First-principles data

Task: estimate the r²SCAN+rVV10 result for Ba4Au2Br [R-3m] (remark: the magnetic order is undecided).
Answer: net magnetic moment 0.1 μB/atom

Task: estimate the r²SCANh result for ordered OsTe$_{1.5}$Se$_{0.5}$ [P2$_1$].
Answer: net magnetic moment 0.0 μB/atom

Task: estimate the r²SCAN+rVV10 result for Cs$_2$MgHfS$_4$ [Fddd].
Answer: net magnetic moment 0.0 μB/atom

Task: estimate the r²SCAN result for CrSnF$_7$ [P2$_1$/c].
Answer: net magnetic moment 0.0 μB/atom

Task: estimate the r²SCAN result for LaCuSb$_2$ [I4/mmm].
Answer: net magnetic moment 0.0 μB/atom

Q: What does r²SCAN+rVV10 give for PbSn$_3$O$_8$ [C2/c]?
A: The net magnetic moment is 0.0 μB/atom.

Task: estimate the r²SCAN+U result for Al$_2$Mo$_2$O$_8$(AsO$_4$) [C2/c] (remark: the magnetic order is undecided).
Answer: net magnetic moment 0.1 μB/atom

Task: estimate the r²SCAN result for ScZr$_4$N [C2/c].
Answer: net magnetic moment 0.0 μB/atom

Q: What does r²SCAN+rVV10 give for ordered Ge$_{0.125}$Si$_{0.875}$ [R-3m]?
A: The net magnetic moment is 0.0 μB/atom.

Task: estimate the HSE06+D3 result for β-PbO [Pbcm].
Answer: net magnetic moment 0.0 μB/atom

Q: What does r²SCAN give for Ta$_5$Nb$_2$Te [Pmmm]?
A: The net magnetic moment is 0.0 μB/atom.

Q: What does r²SCAN give for CuZnSc2GaO6 [C2/m]?
A: The net magnetic moment is 0.0 μB/atom.

Q: What does r²SCAN give for ordered ZnTe$_{0.2}$S$_{0.8}$ [I-4]?
A: The net magnetic moment is 0.0 μB/atom.

Q: What does r²SCAN give for Fe$_7$AlB$_6$ [Amm2]?
A: The net magnetic moment is 1.0 μB/atom.

Q: What does r²SCAN+rVV10 give for Ca$_3$GeSe$_2$S$_2$ [Cm]?
A: The net magnetic moment is 0.0 μB/atom.

Q: What does r²SCAN give for CsLaIr$_4$Ge$_2$Si$_2$ [P4mm]?
A: The net magnetic moment is 0.0 μB/atom.

Task: estimate the r²SCAN result for Co$_8$Si [I4/mmm].
Answer: net magnetic moment 1.5 μB/atom

Q: What does r²SCAN+rVV10 give for AgTaS$_3$ [Cmcm]?
A: The net magnetic moment is 0.0 μB/atom.

Q: What does r²SCAN give for SrReO$_4$ [Ama2] (remark: the magnetic order is undecided)?
A: The net magnetic moment is 0.0 μB/atom.

Task: estimate the r²SCAN result for MgRuSb [F-43m].
Answer: net magnetic moment 0.0 μB/atom

Q: What does r²SCAN give for TiNb$_3$Re$_2$B$_4$ [Pmm2]?
A: The net magnetic moment is 0.0 μB/atom.

Task: estimate the r²SCAN result for Ca$_3$Cd$_2$Ga$_9$ [Immm].
Answer: net magnetic moment 0.0 μB/atom

Task: estimate the r²SCAN result for trivanadium tetrasulfide [C2/m].
Answer: net magnetic moment 0.0 μB/atom

Task: estimate the r²SCAN result for LuAg3Sc2S6 [P31m].
Answer: net magnetic moment 0.0 μB/atom